Computed values

Q: What does r²SCAN give for Rb3TeO3F3 (R3) (using the Cs3TeO3F3 cell parameters)?
A: The lowest optical phonon frequency at Γ (imaginary shown as negative) is 54.87 1/cm, the average ε_∞ is 2.253, the n_∞ (orientational average) is 1.501 and the birefringence n_∥ − n_⊥ relative to the optic axis is -0.015.

Q: What does HSE give for Ba2CdGa2O6 (C2/m)?
A: The lowest optical phonon frequency at Γ (imaginary shown as negative) is -55.23 1/cm.

Q: What does r²SCAN give for BaBi (P-6m2)?
A: The lowest optical phonon frequency at Γ (imaginary shown as negative) is 57.23 1/cm.

Task: estimate the HSE12 result for AcSCl (F-43m) (+0.5% biaxial strain in the (111) plane).
Answer: lowest optical phonon frequency at Γ (imaginary shown as negative) 150.4 1/cm

Q: What does r²SCAN give for Au4AgSn3 (Pmm2) (uniaxially strained by +2% along [001])?
A: The lowest optical phonon frequency at Γ (imaginary shown as negative) is 27.47 1/cm.

Task: estimate the GGA-PBEsol result for InGaAl3P5 (Imm2) (+1% biaxial strain parallel to (001)).
Answer: lowest optical phonon frequency at Γ (imaginary shown as negative) 64.72 1/cm, average ε_∞ 9.305 and n_∞ (orientational average) 3.050

Q: What does r²SCAN give for TaRh2Cu (Pmmm)?
A: The lowest optical phonon frequency at Γ (imaginary shown as negative) is 115.4 1/cm.

Task: estimate the r²SCAN result for ruthenium(IV) sulfide (P42/mnm).
Answer: lowest optical phonon frequency at Γ (imaginary shown as negative) -32.45 1/cm

Q: What does PET-OMat-S (machine-learned potential) give for ZnPbAs2 (R3m) (remark: metallic, and in good metals electrons carry most of the heat; the lattice part leaves out scattering by electrons, so may be too high)?
A: The lowest optical phonon frequency at Γ (imaginary shown as negative) is 33.05 1/cm, the κ_l,avg (300 K) is 6.702 W/m-K, the lattice thermal conductivity perpendicular to the c axis at 300 K is 8.108 W/m-K, the lattice thermal conductivity κ_L along c at 300 K is 3.889 W/m-K and the Tr(κ_L)/3 at 300 K with zero isotopic mass variance is 6.772 W/m-K.

Q: What does r²SCAN give for SnPbGe2 (Pmc21)?
A: The lowest optical phonon frequency at Γ (imaginary shown as negative) is 28.81 1/cm.

Task: estimate the HSE result for Sc3Cu2Zn (P4/mmm) (uniaxially strained by -1% along [110]).
Answer: lowest optical phonon frequency at Γ (imaginary shown as negative) 103.1 1/cm

Q: What does HSE12 give for YTiB4 (P6/mmm)?
A: The lowest optical phonon frequency at Γ (imaginary shown as negative) is 230.5 1/cm.

Task: estimate the r²SCAN result for Ag5BrI4 (I4/mmm).
Answer: lowest optical phonon frequency at Γ (imaginary shown as negative) 16.74 1/cm, average ε_∞ 6.200 and n_∞ (orientational average) 2.490

Task: estimate the r²SCAN result for Ba2IrZnO6 (Fm-3m) (-2% biaxial strain parallel to (001)) (remark: not the ground state).
Answer: lowest optical phonon frequency at Γ (imaginary shown as negative) 89.14 1/cm

Q: What does GGA-PBEsol give for Rb2ZnO2 (Ibam) (on the lattice of K2ZnO2)?
A: The lowest optical phonon frequency at Γ (imaginary shown as negative) is 50.74 1/cm, the average ε_∞ is 3.625 and the n_∞ (orientational average) is 1.904.

Q: What does GGA-PBEsol give for Al5N4As (I-4m2)?
A: The lowest optical phonon frequency at Γ (imaginary shown as negative) is 96.19 1/cm.